Simulation summary

Ca2CN2O (R-3m, #166) was studied in HSE06, where its calculated band gap equals 5.05 eV. PbCdCu2S2Se2 (Fmm2, #42) was studied in PET-MAD-S 1.6 (machine-learned potential), where its shear modulus (Hill average) equals 20.34 GPa, its Young's modulus (Hill average) equals 54.85 GPa, its Poisson's ratio (Hill average) equals 0.348, its longitudinal speed of sound in a polycrystal equals 3.859 km/s, its transverse speed of sound in a polycrystal equals 1.863 km/s and its elastic Debye temperature equals 217.1 K. Within LDA, Au2IrAg3 (P4/mmm, #123) (remark: doubtful: it includes the strain energy of another functional's geometry) is found to have a formation energy of 0.18 eV per atom. Within r2SCAN-L, SnCuS3 (R-3, #148) (-2.25% uniaxial deformation along [0001], cell otherwise fixed) is found to have a calculated band gap of 0.00 eV. InVZr2 (P4/mmm, #123) (in the Zr2TaIn lattice) was studied in LDA (remark: doubtful), where its net magnetic moment equals 0.00 μB per atom. CsRb3TeHI (Imm2) (+4.5% shear strain between [100] and [010]) was studied in PBEsol, where its energy relative to the unstrained cell equals 1.598 meV/atom and its shear stress equals 0.278 GPa. AgAuZnSiTe4 (I-4) was studied in r2SCAN, where its volume equals 29.7 Å³ per atom. Cd2GeO4 (C2/m, #12) (in the Cd2HfO4 lattice) was studied in HISS+SOC, where its calculated smallest direct gap equals 2.311 eV.